a Si vacancy near the interface of SiO2 on Si0.75Ge0.25(110) strained to Si, 6.5 Å into the Si0.75Ge0.25 from interface 2, at a site bonded to 2 Ge + 2 Si
functional: HSE06
remark: one site in one model; the defect moves or rebonds away from this site; this method missed its lab check
isotropic Ge-73 hyperfine coupling of the atom with the most spin (charge state -3): -309.9 MHz

a Ge dangling bond (backed by two Ge and one O) with added Cl near the interface of Al2O3 on Ge(001), 0.2 Å into the Ge from interface 2, the lower (001) face of Ge against Al2O3
functional: HSE06
remark: one site in one model; this method missed its lab check
isotropic Ge-73 hyperfine coupling of the atom with the most spin (charge state -1): -513.5 MHz

Ge vacancy near the GeO<sub>2</sub>/Ge(001) interface, 2.1 Å into the Ge from interface 1, at a site bonded to 4 Ge
functional: HSE06
remark: one site in one model; the defect moves or rebonds away from this site; this method missed its lab check
isotropic Ge-73 hyperfine coupling of the atom with the most spin (charge state -1): -217.6 MHz

interstitial H near the interface of SiO2 on relaxed Si0.25Ge0.75(001), 0.6 Å into the Si0.25Ge0.75 from interface 2, bonded to 2 Si at charge +1, bonded to 1 Si at charge -1
functional: HSE06
remark: one site in one model; its rebonding leaves an atom further out short of a bond; this method missed its lab check
isotropic Ge-73 hyperfine coupling of the atom with the most spin (charge state 0): -108.3 MHz

Ge on Hf's site near the interface of amorphous HfO2 on amorphous SiO2, 0.1 Å into the amorphous HfO2 from interface 2, at a site bonded to 7 O
functional: HSE06
remark: one site in one model; this method missed its lab check
isotropic Ge-73 hyperfine coupling of the atom with the most spin (charge state -1): -946.6 MHz